DFT results

Bi2MnS4 (P-1), Sb on the Mn site (site 2 of 2), 1 in 4 | MS0 (remark: not the ground state; doubtful: the moment doesn't fit the electron count, so bands are partly filled on this k-mesh) | total magnetization of the cell: 14.92 Bohr magnetons | maximum site-projected spin moment: 4.453 Bohr magnetons
Ge2Si5 (I-4m2), neutral Ge vacancy (site 1 of 2), 70-atom cell | DD-RSH-CAM | total magnetization of the cell: 0.000 Bohr magnetons | maximum site-projected spin moment: 0.000 Bohr magnetons
Pd5Si (Cmcm), neutral Pd vacancy (next to 11 Pd and 1 Si), 36-atom cell | HSE06 | electronic density of states near the Fermi level (within about 0.4 eV): 0.460 states/eV per atom
Zn2WTi3 (P4/mmm) | r2SCAN | lattice parameter along the a axis: 3.188 angstrom | c-axis length: 9.226 angstrom
Co3Ir3WNb (Amm2), Cu on the Ir site (site 1 of 2), 1 in 12 | r2SCAN | lattice parameter along the a axis: 4.296 angstrom | unit-cell parameter b: 5.406 angstrom | c-axis length: 9.199 angstrom | ⟨d⟩ from the doped site to its 12 NNs: 2.658 angstrom | relative change in volume per atom: -0.655 %
SnAl2MgAs4 (I-42m) | r2SCAN | hole effective mass mh* harmonically averaged over directions: 0.246 m_0 | Hill-averaged shear modulus GH: 33.44 GPa | polycrystalline Young's modulus (Hill): 85.54 GPa | elastic stiffness c11: 93.68 GPa | elastic stiffness c12: 49.88 GPa | elastic stiffness c13: 49.64 GPa
ZrZn2F8 (C2/m) | SCAN+rVV10 (remark: doubtful) | hole effective mass mh* harmonically averaged over directions: 2.531 m_0
CuNi2 (C2/c), (0 0 1) surface plane, 8.1 Å film | r2SCAN | net spin moment: 0.4 μB per atom
RhIrLa2P2O2 (P-4m2), Mn on the Rh site, 1 in 4 | PBEsol (remark: doubtful) | substitutional energy: -0.5 eV
MnSeF (P3m1), two-dimensional crystal, 4 layers | r²SCAN+rVV10 | cleavage energy: 0.3 J/m2
TiCu2Te3 (P21/m), two-dimensional crystal, 1 layer | SevenNet-0 (machine-learned potential) (remark: doubtful: it includes the strain energy of another functional's geometry) | E_f: -0.5 eV/atom
Sr2P (R-3m), (11-20) surface plane, 6.7 Å film | PET-MAD-S 1.6 (machine-learned potential) | E_surf: 0.7 J/m2